Calculated properties

According to r2SCAN, interstitial Be at the core of the 90° Shockley partial dislocation with Sb core atoms in GaSb (F-43m, #216) (Burgers vector 1/6⟨112⟩, line along ⟨110⟩, glide plane (111), core structure: glide set, with the double-period reconstruction, one defect per 17.3 Å of line) has a nearest-neighbor distance of Be at the dislocation core, charge state -2 of 2.17 Å, a Löwdin Q(Be), core site, charge state -2 of 1.30 e, a distance r from the core center, most stable site, charge state -2 of 0.9 Å and a ΔV/V (Voronoi) of its most favorable site in the clean core (q = -2) of 2.7 %.

At the r2SCAN level, substitutional Be on the Ga site at the Ga core of a Lomer dislocation in GaAs (F-43m, #216) (Burgers vector 1/2⟨110⟩, line along ⟨110⟩, glide plane (001), core structure: 5/7 ring, one defect per 16.0 Å of line) (remark: the crystal between the cell's cores is strongly sheared) shows a nearest-neighbour distance of Be in the bulk, charge state -1 of 2.29 Å and a net charge on the beryllium atom from Löwdin population analysis, for the bulk defect with total charge -1 of 1.36 e.

According to r2SCAN, an extra Be atom in hydrogenated amorphous silicon nitride (SiN:H) with 20% H (charge 0, mean over cells' lowest sites) (remark: this method missed its lab check; the glass is a bond-switching model; the guest binds to a flaw of the glass in some cells) has a nearest-neighbor distance of Be of 1.57 Å.